First-principles data

vacant O site near the boundary between HfO2/SiO2 and a Si0.75Ge0.25(001) layer constrained to the in-plane Si lattice constant, 0.7 Å into the amorphous SiO2 from interface 1, the upper (001) face of Si0.75Ge0.25 against SiO2, total charge +1, reaction: among the atoms of Si-H-Si, a step that breaks Si-H and forms Si-Si and O-H by r2SCAN meta-GGA (remark: one path at one site in one model; the products have a lower arrangement; not checked against measurements) -> reaction energy, ΔE 1.02 eV